Calculated properties

Q: What does ωB97M-V/SMD//B3LYP-D4 give for the intermediate in the aqueous cleavage of the Si-N bond of Si(OH)3-NH2 (a cluster model of silicon nitride) by OH⁻ (no further explicit waters, etchant at 1 mol/L, associative path; at this point: adduct)?
A: The Si(central)–N(leaving) Wiberg index is 0.31, the partial charge on the central Si from IAO population analysis is 1.80 e and the leaving-nitrogen IAO charge is -0.77 e.

Task: estimate the ωB97M-V/SMD//B3LYP-D4 result for the fourth transition state in the aqueous cleavage of the Si-N bond of Si(NH2)2(OH)-NHSiH3 (a cluster model of silicon nitride) by H2F3⁻ (3 further explicit waters, etchant at 1 mol/L, associative path; at this point: H transfer).
Answer: Si(central)–N(leaving) Wiberg index 0.51, partial charge on the central Si from IAO population analysis 1.84 e and leaving-nitrogen IAO charge -1.02 e

Q: What does ωB97M-V/SMD//B3LYP-D4 give for TS3 for Si–N cleavage in Si(NH2)2F-NHSiH3 (Si3N4 cluster model) by OH⁻ in water (3 further explicit waters, etchant at 1 mol/L, associative path; at this point: Si-N breaks and H transfer)?
A: The Si(central)–N(leaving) Wiberg index is 0.22, the partial charge on the central Si from IAO population analysis is 1.82 e and the leaving-nitrogen IAO charge is -0.98 e.

Q: What does ωB97M-V/SMD//B3LYP-D4 give for the fifth intermediate in the aqueous cleavage of the Si-N bond of Si(NH2)3-NHSiH3 (a cluster model of silicon nitride) by H3PO4 with H3O⁺ (3 further explicit waters, etchant at 1 mol/L, its parts already together, associative path; at this point: adduct)?
A: The Si(central)–N(leaving) Wiberg index is 0.47, the partial charge on the central Si from IAO population analysis is 1.74 e and the leaving-nitrogen IAO charge is -0.92 e.